Calculated properties

Compound	Symmetry	Case	Theory	Remark	Result
intermediate of the gas-phase abstraction RhCl3 + GeH3 → RhCl2 + GeH3Cl	-	2S+1 = 2, both reacting bonds (old and new) present	r2SCAN-D4//ωB97X-D3(BJ)	not checked against measurements; a ground state's spin is unsure	H − H(separated reactants) at 298 K -218.5 kJ mol⁻¹
cubic ordered Ga0.875Al0.125As	F-43m, no. 216	B(i) center, alloy with ordered site occupancies	HSE06	-	minimum B–Ga interatomic distance in charge state +1 1.96 Å; minimum B–As interatomic distance in charge state -1 1.93 Å
gaseous AlHI2	-	name: hydridodiiodoaluminium	binary-encounter-Bethe (BEB) theory on G0W0 levels//ωB97X-D3(BJ)	not checked against measurements	electron kinetic energy at the ionisation cross-section peak (E_peak) 52 eV
monoclinic HfO2	P21/c, no. 14	Ta(Hf)–Y(Hf) pair, charge -1, spin 1/2, about C1 symmetry, nucleus: Ta with 7 O at 2.00 to 2.24 Å, part of the defect and with the most spin	HSE06	transition-metal guests' couplings missed their lab check; much of the isotropic part may be the PAW potential's error; the PAW potential made test molecules' isotropic parts too large; the orbital term is left out, and may be large; the isotropic part lacks core polarization; in a test radical the isotropic part was over 25% off the all-electron value	isotropic hyperfine interaction parameter for tantalum-181 -462 MHz
gallium zinc oxide (amorphous, 1 Ga per 1 Zn)	-	Zn atom (bonded to 5 O at 2.02 to 2.18 Å), defect-free, melt-quenched sample 8	r²SCAN	such values missed their lab check; a learned potential made the glass	nuclear quadrupole coupling constant C_Q of ⁶⁷Zn 15.1 MHz; ηQ 0.29
reaction WO2Cl2(g) + 2 NH3(g) → W(s) + N2(g) + 2 HCl(g) + 2 H2O(g)	-	-	ωB97M-V with measured sublimation enthalpies	this method missed its lab check	ΔH_rxn(298 K) 0.93 eV
splitting of GeH(SiH3)(OH)-SiH3 (model cluster for SiGe) at its Ge–Si bond by the HF2⁻ anion together with the NH4⁺ cation in aqueous medium	-	adduct-free direct pathway, 1 M etchant as a preformed complex, 3 added explicit waters	LC-ωPBE-D3(BJ)/SMD//B3LYP-D4	this method missed its lab check; the change with temperature is unreliable; ωB97M-V's barriers for Ge and SiGe are far above those from measured etch rates	log10(k_Eyring/s⁻¹) per bond at 80 °C with 1 mol/L pre-associated etchant -10.8
fluorine-terminated bixbyite-type In2O3(111) with a F surface density of 3.4 nm⁻²	-	ligand transfer F* + AlH(CH3)2 → H* + AlF(CH3)2, which hands H to a top In atom (originally bonded to 3 O and 3 F), surface area of 1.78 nm² per cell	HSE06-D3(BJ)//r2SCAN+rVV10	not checked against measurements; the reagent may bind far more strongly at the surface's O	adsorption energy E_ads prior to reaction, with negative values for exothermic adsorption -2.57 eV